Simulation summary

the third transition state in the aqueous cleavage of the In-O bond of In(OH)2(H2O)-OSi(OH)3 (a cluster model of a silicate of In) by F⁻ (3 further explicit waters, etchant at 1 mol/L, a path on which the metal first binds the new group; at this point: In-O breaks) was studied in ωB97M-V/SMD//B3LYP-D4, where its In-O Wiberg bond order (bond to the leaving group) equals 0.13.

the second intermediate in the aqueous cleavage of the In-O bond of In(OH)2(H2O)-OSi(OH)3 (a cluster model of a silicate of In) by H3PO4 (3 further explicit waters, etchant at 1 mol/L, a path on which the metal first binds the new group; at this point: with the bond whole and a new group other than water on the metal) was studied in ωB97M-V/SMD//B3LYP-D4, where its In-O Wiberg bond order (bond to the leaving group) equals 0.27, its IAO atomic charge at the In centre equals 1.59 e and its q_IAO(leaving O) equals -0.89 e.